Calculated properties

| Formula | Case | Functional | Remark | Result |
|---|---|---|---|---|
| hydroxylated (111) surface of bixbyite In2O3 with a bridging OH density of 3.4 nm⁻² | band of the O-H stretch of weakly hydrogen-bonded OH bonded to three In (the higher in wavenumber of 2 such; one mode per cell) at the reacting site after the step O-H* + HfCl4 → O-HfCl3* + HCl, lateral cell size 1.8 nm² | r²SCAN+rVV10 | the product may have lower forms | average length of the stretching bonds 0.971 Å; Cartesian interatomic force constant along the bond 46.0 eV/Å²; d(H···Cl) 2.51 Å |
| β-Si3N4(0001) with surface densities of 6.0 nm⁻² for NH2 and 6.0 nm⁻² for NH | band of the antisymmetric N-H stretch of weakly hydrogen-bonded NH2 bonded to Si (2 modes per cell) at the reacting site before the step N-H* + SiMe3Cl → N-SiMe3* + HCl, lateral cell size 1.5 nm² | rev-vdW-DF2 | - | average length of the stretching bonds 1.021 Å |
| AlN(10-10), with one NH2 on each top Al and one H on each top N | band of the N-H stretch of weakly hydrogen-bonded NH bonded to three Al (2 modes per cell) at the reacting site before the step N-H* + SiMe3(NMe2) → N-SiMe3* + HNMe2, 0.9 nm² cell | rev-vdW-DF2 | - | average length of the stretching bonds 1.040 Å |
| α-cristobalite SiO2(101) surface with 4.9 single silanol groups per nm² | band of the O-H stretch of OH bonded to Si (one mode per cell) at the reacting site after the step O-H* + SiMe3Cl → O-SiMe2Cl* + CH4, lateral cell size 1.6 nm² | r²SCAN+rVV10 | the product may have lower forms | average length of the stretching bonds 0.964 Å; Cartesian interatomic force constant along the bond 49.0 eV/Å² |
| (NH2 + H)/Si(100)-(2×1) with one pair on every dimer and all pairs oriented alike along the row | band of the antisymmetric N-H stretch of NH2 bonded to Si (4 modes per cell) at the reacting site before the step N-H* + MoO2Cl2 → N-MoO2Cl* + HCl, lateral cell size 1.2 nm² | r²SCAN+rVV10 | - | average length of the stretching bonds 1.013 Å; Cartesian interatomic force constant along the bond 41.3 eV/Å² |
| hydroxylated α-Al2O3(0001) slab bearing 15.3 bridging OH per square nanometer of surface | band of the O-H stretch of weakly hydrogen-bonded OH bonded to two Al and Hf (2 modes per cell) at the reacting site after the step O-H* + O-HfCl3* → (O)2HfCl2* + HCl (earlier: HfCl4 binds at O-H and loses Cl as HCl), lateral cell size 1.4 nm² | r²SCAN+rVV10 | the product may have lower forms | average length of the stretching bonds 0.969 Å; Cartesian interatomic force constant along the bond 45.4 eV/Å²; hydrogen-bond length from H to Cl or O 2.31 Å |
| (OH + H)/Ge(100)-(2×1) with one pair on every dimer and all pairs oriented alike along the row | band of the symmetric C-H stretch of CH3 bonded to N (6 modes per cell) at the reacting site after the step O-H* + Hf(NMe2)4 → O-Hf(NMe2)3* + HNMe2, lateral cell size 1.3 nm² | rev-vdW-DF2 | the product may have lower forms | average length of the stretching bonds 1.110 Å |
| bare Ru(0001) surface | band of the C-C stretch of CH bonded to two C and Ru (mixed with the bend of CH bonded to two C and Ru; the 4th highest in wavenumber of 4 such; one mode per cell) at the reacting site after the step aniline → NHPh* + H* (aniline dissociates at a bond to H), lateral cell size 1.0 nm² | r²SCAN+rVV10 | the product may have lower forms | average length of the stretching bonds 1.437 Å; Cartesian interatomic force constant along the bond 25.8 eV/Å²; share of the assigned vibration in the band 51 % |
| bare Cu(111) surface | band of the C-H stretch of CH bonded to two C and Cu (one mode per cell) at the reacting site after the step aniline → NHPh* + H* (aniline dissociates at a bond to H), lateral cell size 0.9 nm² | r²SCAN+rVV10 | the product may have lower forms | average length of the stretching bonds 1.089 Å; Cartesian interatomic force constant along the bond 30.8 eV/Å² |